Computed values

α-cristobalite SiO2(101) slab with 4.9 single Si–OH groups per square nanometer of surface, reaction O-AlMeCl* + N2O → O-AlCl(OMe)* + N2 (oxidant's insertion; following O-H* + AlMe2Cl → O-AlMeCl* + CH4; the grafted Al is bonded to one O and one OH of the surface), 1.63 nm² cell
functional: r2SCAN+rVV10
remark: charges from the smooth valence density
AIM charge of the reacting Al atom in the transition structure: 2.44 e
AIM charge of the reacting C atom in the transition structure: -0.45 e
AIM charge of the reacting N atom in the transition structure: 0.02 e
AIM charge of the reacting O atom in the transition structure: -0.63 e